First-principles data

compound & case & theory & remark & ε$_∞$,⊥ & ε$_∞$,∥ \\
\hline
Ca and Ti co-doped wurtzite AlN (16.7% and 16.7% of cation sites, respectively) & (0001) film at -2% biaxial strain, one quasi-random Al32Ca8Ti8N48 cell & r²SCAN+rVV10 & this method missed its lab check & 5.15 & 5.35 \\
Lu-doped wurtzite GaN with Lu on 4.17% of cation sites & stress-free, one quasi-random Ga46Lu2N48 cell & hybrid DFT (HSE06) & the same calculation in r2SCAN+rVV10 missed its lab check & 5.14 & 5.28 \\
Zn and Ti co-doped wurtzite Al$_{0.67}$Sc$_{0.33}$N (4.17% and 4.17% of cation sites, respectively) & stress-free, one quasi-random Al28Sc16Ti2Zn2N48 cell & DFT (LDA) & the same calculation in r2SCAN+rVV10 missed its lab check & 5.64 & 6.06 \\
Y-doped wurtzite Al$_{0.75}$Sc$_{0.25}$N with Y on 8.33% of cation sites & (0001) film at -1% biaxial strain, one quasi-random Al32Sc12Y4N48 cell & DFT (r2SCAN) & the same calculation in r2SCAN+rVV10 missed its lab check & 5.01 & 5.18 \\
Be/O co-substituted wurtzite Al$_{0.67}$Sc$_{0.33}$N (4.17% of cation sites Be, 4.17% of anion sites O) & stress-free, one quasi-random Al30Sc16Be2N46O2 cell & hybrid DFT (HSE06) & the same calculation in r2SCAN+rVV10 missed its lab check & 4.66 & 4.89 \\
Mg and Si co-doped wurtzite AlN (16.7% and 16.7% of cation sites, respectively) & (0001) film at -1% biaxial strain, one quasi-random Al32Mg8Si8N48 cell & DFT (r2SCAN) & the same calculation in r2SCAN+rVV10 missed its lab check & 4.20 & 4.41 \\
wurtzite ZnO with Ga on 8.33% of the cation sites and compensating vacancies on 4.17% of the cation sites & stress-free, one quasi-random Zn42Ga4O48 cell & r²SCAN+rVV10 & this method missed its lab check & 4.23 & 4.29 \\
wurtzite-type AlN containing Hf at 6.25% of cation sites and charge-balancing cation vacancies at 2.08% of cation sites & stress-free, one quasi-random Al44Hf3N48 cell & DFT (LDA) & the same calculation in r2SCAN+rVV10 missed its lab check & 4.69 & 4.93 \\
wurtzite ZnO with Li on 25% of the cation sites and Al on 25% of the cation sites & stress-free, one quasi-random Zn24Li12Al12O48 cell & hybrid DFT (HSE06) & the same calculation in r2SCAN+rVV10 missed its lab check & 3.19 & 3.24 \\
Sb-doped wurtzite GaN with Sb on 33.3% of cation sites & stress-free, one quasi-random Ga32Sb16N48 cell & DFT (LDA) & the same calculation in r2SCAN+rVV10 missed its lab check & 9.40 & 10.88 \\
Gd-doped wurtzite AlN with Gd on 33.3% of cation sites & stress-free, one quasi-random Al32Gd16N48 cell & r²SCAN+rVV10 & this method missed its lab check & 5.44 & 5.48 \\
wurtzite Al0.75Sc0.25N with La on 4.17% of the cation sites & stress-free, one quasi-random Al34Sc12La2N48 cell & hybrid DFT (HSE06) & the same calculation in r2SCAN+rVV10 missed its lab check & 4.80 & 4.94 \\
Y-doped wurtzite Ga$_{0.75}$Sc$_{0.25}$N with Y on 16.7% of cation sites & stress-free, one quasi-random Ga28Sc12Y8N48 cell & hybrid DFT (HSE06) & the same calculation in r2SCAN+rVV10 missed its lab check & 5.51 & 5.63 \\
wurtzite-type Al$_{0.75}$Sc$_{0.25}$N containing Hf at 6.25% of cation sites and charge-balancing cation vacancies at 2.08% of cation sites & (0001) film at -2% biaxial strain, one quasi-random Al32Sc12Hf3N48 cell & DFT (LDA) & the same calculation in r2SCAN+rVV10 missed its lab check & 5.37 & 5.70 \\
In-doped wurtzite Ga$_{0.75}$Sc$_{0.25}$N with In on 2.08% of cation sites & stress-free, one quasi-random Ga35Sc12InN48 cell & DFT (r2SCAN) & the same calculation in r2SCAN+rVV10 missed its lab check & 5.69 & 5.85 \\
Ca-doped wurtzite ZnO with Ca on 8.33% of cation sites & (0001) film at +3% biaxial strain, one quasi-random Zn44Ca4O48 cell & DFT-PBEsol & the same calculation in r2SCAN+rVV10 missed its lab check & 4.94 & 4.94 \\